Calculated properties

| formula | case | functional | smallest distance between an phosphorus atom and any copper atom [Å] | net Bader charge of the P solute atom [e] | change in grain boundary normal expansion with respect to the clean boundary [Å] |
|---|---|---|---|---|---|
| P-decorated Σ19 (331)[1-10] symmetric tilt GB in face-centred cubic Cu | substitutional at Cu site, 0.9 solute atoms/nm² | DFT (r2SCAN) | 2.36 | -0.57 | 0.00 |